DFT results

rearranged form of α-cristobalite SiO2(101) with NH2, recoil ejection of O from the surface, O recoil perpendicular to and away from the surface, site 2.29 Å below the outermost atom, 2 O–Si surface bonds, cell area 1.63 nm², 0 K by r2SCAN => mean length of its O-Si bonds to the surface (before the kick) 1.62 Å, Bader charge of the kicked O (before the kick) -1.62 e, mean Bader charge of the Si bonded to it (before the kick) 3.21 e